Ga substituting for Zn (site 1 of 3) in Cu6Zn3Sn3S8Se4 in Cm (1 in 6) was studied in HSE06, where its calculated widest gap near the Fermi level equals 0.703 eV and its calculated gap between filled and empty levels equals 0.000 eV. Within PBEsol, orthorhombic MnNiGe(010) in Pnma (5.4-Å-thick slab) is found to have a calculated band gap of 0.0 eV. Within LDA, MnPt7Si2(100) in I4/mmm (7.9-Å-thick slab) (remark: not the ground state) is found to have a density of states within about 0.2 eV of the Fermi level of 0.608 states/eV per atom, a spin polarisation near the Fermi level of -0.79 % and a largest spin moment on one atom of 4.194 μB. Within HISS, the Mo_Pd^0 defect (next to 2 Mg, 2 Mo and 8 Pd) in MgMoPd6 in P4/mmm (calculated in a cell of 32 atoms) is found to have a density of states within about 0.4 eV of the Fermi level of 0.316 states/eV per atom.